Simulation summary

Compound; Space group; Functional; Lattice constant a [Å]; Lattice constant c [Å]
GaInAsSb; P3m1, #156; PBE; 4.385; 21.52
Ti₃Ta₅C₄; P3m1, #156; PBEsol; 3.043; 19.59